{"formula": "Na4Np3TiS8", "sg": "R-3m, #166", "xc": "r²SCAN", "Bader partial charge averaged over Na sites [e]": 0.87, "Bader partial charge averaged over Np sites [e]": 1.87, "Bader partial charge averaged over Ti sites [e]": 1.70, "Bader partial charge averaged over S sites [e]": -1.34}
{"formula": "C17H18Br2N2O", "sg": "C2/c, #15", "xc": "r²SCAN+rVV10", "Bader partial charge averaged over C sites [e]": 0.17, "Bader partial charge averaged over H sites [e]": 0.05, "Bader partial charge averaged over O sites [e]": -1.20, "Bader partial charge averaged over N sites [e]": -1.22, "Bader partial charge averaged over Br sites [e]": -0.06}
{"formula": "HfRu5Al4", "sg": "P4/mmm, #123", "xc": "r²SCAN", "Bader partial charge averaged over Hf sites [e]": 1.56, "Bader partial charge averaged over Ru sites [e]": -1.90, "Bader partial charge averaged over Al sites [e]": 1.98}
{"formula": "NdYCu2O4", "sg": "P-3m1, #164", "xc": "r²SCAN", "Bader partial charge averaged over Nd sites [e]": 2.18, "Bader partial charge averaged over Y sites [e]": 2.25, "Bader partial charge averaged over Cu sites [e]": 0.53, "Bader partial charge averaged over O sites [e]": -1.37}